Calculated properties

* the reaction Ta((CH3)3CN)(N(CH3)2)* → Ta(N(CH3)2)* + (CH3)3CN* on Al-terminated Al3Ta(110) precovered with 17.2 Al per nm², 1.4 nm² cell: optB88-vdW//rev-vdW-DF2 (remark: the same calculation in rev-vdW-DF2 missed its lab check on clean surfaces' barriers; the surface itself rearranges; an adsorbed state may be short-lived; the barrier may be too high, as the path starts above the reactants' lowest state; the saddle has no imaginary mode on a rigid slab; a lower path, on which other bonds change too, may exist) reverse activation barrier from the separately adsorbed products 1.10 eV
* gas-phase dissociative electron attachment e⁻ + Mo(NtBu)Br → Mo(NtBu) + Br⁻: CCSD(T)//ωB97X-D3(BJ) (remark: not checked against measurements; some of this molecule's thresholds have a large triples correction; a ground state's spin is unsure; spin-contaminated) thermochemical threshold energy at 0 K 1.08 eV
* aqueous oxidation of the Si-P bond of SiH2(OH)-PH2 (a cluster model of phosphorus-doped silicon) by H2O2 with NH3, nonconcerted oxidation, 3 additional explicit H₂O, 1 M preformed etchant complex: DLPNO-CCSD(T)/CBS//B3LYP-D4 plus ωB97M-V/SMD solvation (remark: this method missed its lab check; the change with temperature is unreliable) log10 of the Eyring rate per bond in s⁻¹ (80 °C, 1 mol/L of preassociated etchant) 3.0
* pristine Mo(110), N atom (in C2H6NSi; bonded to 2 C and Si) of reacted SiH3(NMe2) (split into C2H6NSi (on Mo) and 3 × H (on Mo)), adsorbed at an areal density of 0.89/nm²: PBEsol ΔSCF on r²SCAN+rVV10 geometries (remark: not checked against measurements; other products may be lower) core-level N 1s binding-energy shift (relative to N bonded to 2 C and Si in gaseous SiH3(NMe2), after adding the adsorbate-free surface's work function) -1.29 eV
* electrode reaction [WO2Cl(OH)(H2O)2](aq) + e⁻ → [WOCl(OH)3(H2O)]⁻(aq): ωB97M-V/SMD//B3LYP-D4 with no outer waters and a literature proton hydration energy (remark: this method missed its lab check; the method's mean absolute error on like measurements is 0.49 V) standard reduction potential vs SHE -0.25 V
* α-cristobalite SiO2(101) surface with 4.9 single silanol groups/nm², reaction O-H* + In(NMe2)3 → O-In(NMe2)2* + HNMe2 (first ligand exchange), simulation box cross-sectional area: 1.63 nm2: HSE06-D3(BJ)//r²SCAN+rVV10 with a ωB97M-V cluster correction (remark: not checked against measurements; other bonds change too) reaction energy (from the separated reactants to the separated products) -2.64 eV, reaction energy (from the separated reactants to the adsorbed products, before desorption) -3.60 eV, desorption energy of the gaseous product 0.95 eV
* bare rutile SnO2(110), ordered monolayer of the phosphonic acid C10H6F17O3P (R-PO(OH)2 → RPO3H* + H*, R = 1H,1H,2H,2H-perfluorodecyl, H* on a surface anion): rev-vdW-DF2 (remark: not checked against measurements; sensitive to the slab's thickness; a small difference, which magnifies errors; at one density or more, a proton has passed between the heads, so the equation gives their average form; at one density or more, protons moved, so the layer isn't quite the equation's product) reaction energy per added molecule (on going from 2.33 to 3.11 per nm², negative if favourable) -2.1 eV
* 2H-WS2, N-for-S substitution, 2H polytype, at the measured lattice, charge -1, C3v symmetry, local vibrational mode: the highest of 3: DFT-r2SCAN harmonic wavenumber 602 cm-1, harmonic wavenumber (¹⁵N in place of ¹⁴N at the defect's N) 584 cm-1
* hydroxylated monoclinic HfO2(001), with 7.6 bridging OH per nm², surface Hf atom (bonded to 6 O, and to O of the adsorbate; 1.1 Å below the adsorbate-free surface's top heavy atom) beside reacted hexafluoroacetylacetone (enol) (split into C5HF6O2 (on Hf) and H (on O)), coverage 0.95 per nm²: HSE06 ΔSCF on r²SCAN+rVV10 geometries (remark: its lab check passed, but had no case like this; its calibration, in a metal, may not carry over; other products may be lower; less sure for a transition metal in a compound) core-level Hf 4f7/2 binding energy (from the vacuum level of the adsorbate-free surface, calibrated to one measured line) 21.89 eV
* Mo(NH2)(PF3)4(ad) → Mo(NH)(PF3)4(ad) + H(ad) on β-Mo2N(001) (Mo/N-terminated): harmonic transition-state theory on optB88-vdW//rev-vdW-DF2 (remark: the same calculation in rev-vdW-DF2 missed its lab check on barriers) log10 of the forward rate constant in s⁻¹ (200 °C) 2.4, log10 of the forward rate constant in s⁻¹ (300 °C) 4.3, log10 of the forward rate constant in s⁻¹ (400 °C) 5.7
* AlN(0001), with OH on three in four of the top Al atoms and H2O on the rest, after adsorbing 1.0 HCl per nm², 1.00 nm² cell: HSE06//r²SCAN+rVV10 (remark: a rebuilt layer, which a real surface needn't reach; the polar slab has an unscreened field; the starting surface has a lower form) highest occupied level of the slab's upper half (relative to vacuum) -8.14 eV, lowest unoccupied level of the slab's upper half (relative to vacuum) -2.34 eV
* cubic ZnS in F-43m, #216, [110] tensile deformation with full transverse and shear relaxation: DFT-r2SCAN distance between the Zn-S neighbours that the load stretches most (at 12.5% tensile strain) 2.434 Å, distance between the Zn-S neighbours that the load stretches most (at 15% tensile strain) 2.460 Å, distance between the Zn-S neighbours that the load stretches most (at 17.5% tensile strain) 2.487 Å, distance between the Zn-S neighbours that the load stretches most (at 20% tensile strain) 2.514 Å, distance between the Zn-S neighbours that the load stretches most (at 22.5% tensile strain) 2.541 Å, distance between the Zn-S neighbours that the load stretches most (at 25% tensile strain) 2.569 Å
* indium zinc oxide (amorphous, 5 In per 1 Zn), O atom (bonded to 3 In and 1 Zn; 3.57 Å from the defect) at interstitial H (charge +1; as a hydroxyl; nearest metals In at 2.6 Å, In at 2.6 Å, In at 2.6 Å, In at 2.8 Å and In at 3.4 Å): DFT-r2SCAN (remark: such values missed their lab check; a learned potential made the glass; the sign means little, as η is near 1) quadrupole coupling C_Q of ¹⁷O -2.47 MHz, field-gradient asymmetry η 0.96
* GaAs, N-for-As substitution adjacent to a S-for-As substitution, charge 0, spin 1/2, about Cs symmetry, nucleus: Ga with 4 As at 2.45 to 2.47 Å, 4.36 Å from the atom with the most spin, mean of 2 alike: r²SCAN on HSE06 geometries (remark: this charge is never the stable one; probably depends on the cell's size) net spin on the atom (in its Voronoi cell) 0.015 electrons
* orthorhombic Ni2Si in Pnma, #62, Co-for-Ni substitution, most stable of the symmetry-inequivalent sites: optB86b-vdW on r²SCAN geometries (remark: not checked against measurements) solution energy (against bulk Co and bulk Ni) 0.03 eV
* hafnon (HfSiO4), Re-for-Hf substitution, Δμi = 0 for all elements, relative to the elemental phases: DFT-HSE06 (remark: a hybrid suits this metal reservoir poorly; not checked against measurements) formation energy with Fermi level at valence band top (charge -1) 14.12 eV, formation energy with Fermi level at valence band top (charge -2) 20.40 eV, formation energy with Fermi level at valence band top (charge -3) 27.17 eV
* otherwise hydrogen-terminated diamond(110), reaction H(g) + SiH3* → SiH2* + H2(g) (abstraction by a radical) at a surface C atom, H adsorbed on a neighbouring C atom, 1.07 nm² slab cell: HSE06-D3(BJ)//r²SCAN+rVV10 (remark: not checked against measurements) adsorption energy before reaction (negative if bound) 0.00 eV, reaction energy (from the separated reactants to the separated products) -0.77 eV, reaction energy (from the separated reactants to the adsorbed products, before desorption) -0.84 eV, desorption energy of the gaseous product 0.07 eV
* V_O defect in amorphous In-Zn oxide, In/Zn = 2/1, 6-site average, 3 In + 1 Zn around O: DFT-HSE06 (remark: a learned potential made the glass; not checked against measurements) lowest single-hop barrier (charge +2, the vacancy moves) 0.72 eV
* Mo at the Σ9 (114)[1-10] symmetric tilt grain boundary in fcc Ir, replacing Ir, 0.8 solute atoms per nm²: LAK + Landauer transport (remark: the same calculation in r2SCAN missed its lab check on pure metals' clean boundaries; a lower structure may exist; may not be converged) specific resistance added to the clean boundary's 0.043 fΩ m², specific resistance 0.613 fΩ m², mean electron reflection probability 55.2 %, Landauer conductance per area 0.9010 ×10¹⁵ S/m²
* pristine Ag(111), ordered monolayer of the phosphonic acid C7H9O3P (R-PO(OH)2 → RPO3H* + ½ H2, R = benzyl), molecular coverage 4.63 nm⁻², 2 per periodic cell: rev-vdW-DF2 (remark: this kind of calculation missed its lab check; such changes were mostly too negative) change in work function on coating -0.09 eV
* the gas-phase dissociative electron attachment e⁻ + Ni(OH)(dmamp) → Ni(OH)⁻ + dmamp, dmamp: 1-dimethylamino-2-methyl-2-propoxo: PBE0-D3(BJ)//ωB97X-D3(BJ) (remark: not checked against measurements; a ground state's spin is unsure) thermochemical threshold energy at 0 K 3.23 eV
* GaAlSb2 in P-4m2, B on Ga's site, an ordered alloy: DD-RSH-CAM only stable charge 0.00 e
* non-crystalline In–Ga–Zn oxide with [In]:[Ga]:[Zn] = 1:1:4, Zn atom (bonded to 4 O; 2.98 Å from the defect) at interstitial H (charge -1; as a hydroxyl; nearest metals Ga at 2.5 Å, Zn at 2.6 Å, Zn at 2.6 Å, Zn at 2.9 Å and Ga at 2.9 Å): DFT-r2SCAN (remark: such values missed their lab check; a learned potential made the glass; it may ionize in a larger cell; metals trap two of the electrons, and in HSE06 such forms are almost never as stable as charge +1) quadrupole coupling C_Q of ⁶⁷Zn 15.3 MHz, field-gradient asymmetry η 0.71
* pristine Co(0001), C atom (bonded to 2 O and C) of intact adsorbed EtCOOH, adsorbed at an areal density of 1.19/nm²: PBEsol ΔSCF on r²SCAN+rVV10 geometries (remark: not checked against measurements) core-level C 1s binding-energy shift (relative to C bonded to 2 O and C in gaseous EtCOOH, after adding the adsorbate-free surface's work function) -2.32 eV
* reactant complex of the gas-phase silylation Ni(tmeda)Cl2 + SiH2Cl2 → Ni(SiHCl2)(tmeda)Cl + HCl, triplet; tmeda: tetramethylethylenediamine: ωB97X-D3(BJ) net spin population on the first reactant's atoms 1.98
* trigonal Ta2N in P-31m, #162, P trapped at a vacancy of N, most stable of the nonequivalent N vacancy sites: DFT-r2SCAN (remark: not checked against measurements; the lowest interstitial has a host atom off its site, which may take a high barrier to reach; in the undisturbed crystal it would dissolve less, bind to vacancies more strongly and perhaps move faster) log10 of the vacancies per host atom needed to trap half of the P (100 °C) -31.6, log10 of the vacancies per host atom needed to trap half of the P (400 °C) -17.5, log10 of the vacancies per host atom needed to trap half of the P (800 °C) -10.9
* wurtzite GaN in P63mc, P on N's site next to interstitial N, charge 0, spin 1/2, about Cs symmetry, nucleus: P with 1 N at 1.61 Å and 4 Ga at 2.17 to 2.67 Å, part of the defect and with the most spin: r²SCAN on HSE06 geometries net spin on the atom (in its Voronoi cell) 0.587 electrons
* clean RuAl(110) surface, C atom (bonded to H and 2 C, and to Ru of the surface; one of 4 alike) of intact adsorbed CpH, adsorbed at an areal density of 1.00/nm²: RPBE ΔSCF on r²SCAN+rVV10 geometries (remark: not checked against measurements) core-level C 1s binding-energy shift (relative to C bonded to H and 2 C in gaseous CpH, a mean over 4 such atoms, after adding the adsorbate-free surface's work function) -1.78 eV
* pristine Al(111), ordered monolayer of the carboxylic acid C13H26O2 (R-COOH → RCOO* + ½ H2, R = dodecyl): BEEF-vdW on rev-vdW-DF2 geometries (remark: this kind of calculation missed its lab check) packing density with the lowest energy per molecule (out of 3.63, 4.15 and 4.84) 4.15 molecules/nm²
* amorphous In-Ga oxide (In:Ga = 3:1), O atom (bonded to 4 In at 2.09 to 2.29 Å), defect-free, quenched sample 5: r²SCAN with semicore states (remark: such values missed their lab check; a learned potential made the glass) quadrupole coupling C_Q of ¹⁷O -1.45 MHz
* reaction Si3H8* → SiH3SiH2* + SiH3* on Si-terminated CoSi2(111) precovered with 1.3 iPr-amd per nm², 1.49 nm² cell, iPr-amd: N,N'-diisopropylacetamidinate: RPBE//rev-vdW-DF2 (remark: not checked against measurements) reaction energy (each species adsorbed separately) 0.17 eV
* (0001) surface of β-Si3N4 bearing 6.0 NH2 and 6.0 NH per square nanometer, band of the wag of NH2 bonded to two Si (one mode per cell) at the reacting site after the step N-MoCl4* + NH3 → N-MoCl3(NH2)* + HCl (earlier: MoCl5 binds at N-H and loses Cl as HCl; one surface proton had also moved), computational cell 1.5 nm² in area: DFT-PBEsol (remark: not checked against measurements; the product may have lower forms) infrared intensity (per cell, field normal to the surface) 8.1 km/mol